| formula | space group | system | theory | density of states N(E) averaged over approximately E$_F$ ± 0.2 eV [states/eV per atom] |
|---|---|---|---|---|
| InMgSb | R3m | -3.6% biaxial strain in the (0001) plane | WC | 0.354 |
| trigonal Nb$_5$Ta$_4$ | P$\bar{3}$m1, no. 164 | - | r2SCAN | 1.325 |